Simulation summary

tetragonal ordered MgTe0.5Se0.5(113) slab in P-4m2
functional: r2SCAN
surface energy γ: 0.55 J m⁻²

hexagonal La6ZnSi2(11-20) slab in P-62m
functional: r2SCAN
surface energy γ: 0.85 J m⁻²

monoclinic CaAgZn in C2/m
functional: r2SCAN
shear elastic modulus: 17 GPa
elastic modulus (E): 47 GPa

monoclinic Ca2TbRuO6(001) slab in P21/c
functional: r2SCAN
surface energy γ: 1.23 J m⁻²

HfNi4P2 in P42/mnm, (221) surface, no spin
functional: r2SCAN
surface energy γ: 1.88 J m⁻²

CaFe2O4-type CaCo2O4
functional: r2SCAN
ρ_calc: 5.66 g/cm^3
formation energy with respect to competing phases: 33 meV atom⁻¹
E_coh: 5.16 eV atom⁻¹

Mg2SeS in P-4m2, donors: 5, acceptors: 5, bias: 0.3, share: 32
functional: Kwant, on bands from HSE06's form (at 32% exact exchange) with spin-orbit coupling
remark: or less
peak tunnelling current density under forward bias: -6 log₁₀ of A/cm²

tetragonal Sc4CoRu in I422
functional: r2SCAN
E_form: -0.29 eV atom⁻¹